Task: estimate the r²SCAN result for Rb3Y2PuO6 in C2/m.
Answer: effective electron mass in the b direction 0.67 m₀, electron effective mass me* at 8° to [101̄] 0.72 m₀ and electron effective mass along [101] 0.88 m₀

Q: What does r2SCAN+rVV10 give for C₁₀H₁₁BrO₂ in P2₁?
A: The me* (3° from [001]) is 3.1 m₀, the effective mass of electrons at an angle of 3° to the normal of the (100) plane is 5.7 m₀ and the effective electron mass in the b direction is 12 m₀.